Computed values

Calculations on monoclinic HgPt2I6 (space group P21/c, monoclinic) with r2SCAN+rVV10 yield a formation energy per atom of -0.18 eV/atom. Calculations on BaCa4Mg4In (space group P4/m) with DFT-PBE yield a formation energy per atom of -0.16 eV/atom.